{"formula": "Pd3Ni7(110) slab", "sg": "No. 12", "case": "10.4-Å-thick slab", "xc": "r2SCAN", "total magnetic moment per atom [Bohr magnetons per atom]": 0.68}
{"formula": "Ba7Sr4Ca", "case": "(10-10) film, about 12 Å thick (on the ordered crystal's own axes), with Eu for the outermost Ba", "xc": "r2SCAN", "total magnetic moment per atom [Bohr magnetons per atom]": 1.45}
{"formula": "Fe5W3B8", "sg": "C2", "xc": "r2SCAN", "total magnetic moment per atom [Bohr magnetons per atom]": 0.68}
{"formula": "CoCu5Al(100) slab", "sg": "No. 107", "case": "5.2-Å-thick slab", "xc": "r2SCAN", "remark": "doubtful: the cells may differ in a second way, such as a distortion that only some of them made, so their differences needn't come from the stated change", "total magnetic moment per atom [Bohr magnetons per atom]": 0.27}
{"formula": "FePd5", "case": "thin (010)-oriented layer, roughly 11 Å in thickness, outermost Pd sites occupied by Cu", "xc": "HSE03", "total magnetic moment per atom [Bohr magnetons per atom]": 0.67}
{"formula": "IrRh2CoAl4(10-10) slab", "sg": "No. 166", "case": "6.0-Å-thick slab", "xc": "LDA", "total magnetic moment per atom [Bohr magnetons per atom]": 0.02}
{"formula": "CuGeO3 (copper germanate)", "sg": "No. 12", "case": "two-dimensional structure, layer count 2", "xc": "LDA", "remark": "not the ground state; doubtful: the run may have ended in a false, metastable or unconverged electronic or spin state", "total magnetic moment per atom [Bohr magnetons per atom]": 0.00}
{"formula": "Fe12CoNiPt2", "sg": "I4/mmm", "xc": "PBEsol", "total magnetic moment per atom [Bohr magnetons per atom]": 2.19}
{"formula": "FrMnBr3", "sg": "P63/mmc", "xc": "PBEsol", "remark": "not the ground state", "total magnetic moment per atom [Bohr magnetons per atom]": 1.00}
{"formula": "RbGdTe4", "sg": "No. 125", "xc": "HSE06", "total magnetic moment per atom [Bohr magnetons per atom]": 1.17}
{"formula": "RbMgCrF6", "sg": "No. 149", "xc": "HSE06", "total magnetic moment per atom [Bohr magnetons per atom]": 0.33}
{"formula": "Na2IrO4(001) slab", "sg": "No. 12", "case": "10.4-Å-thick slab", "xc": "TASK", "total magnetic moment per atom [Bohr magnetons per atom]": 0.14}
{"formula": "TaRuO4", "sg": "No. 109", "xc": "LDA", "total magnetic moment per atom [Bohr magnetons per atom]": 0.09}
{"formula": "Co2Se3 (cobalt(III) selenide)", "case": "thin (0001)-oriented layer, roughly 10 Å in thickness, outermost Co sites occupied by Cr", "xc": "r2SCAN", "total magnetic moment per atom [Bohr magnetons per atom]": 0.32}
{"formula": "Cr2GaC (chromium gallium carbide)", "sg": "No. 166", "case": "(11-20) slab, 5.7-Å-thick slab", "xc": "HSE12", "total magnetic moment per atom [Bohr magnetons per atom]": 1.30}
{"formula": "Zr3As2", "case": "thin (001)-oriented layer, roughly 10 Å in thickness, outermost Zr sites occupied by Ti", "xc": "r2SCAN", "total magnetic moment per atom [Bohr magnetons per atom]": 0.17}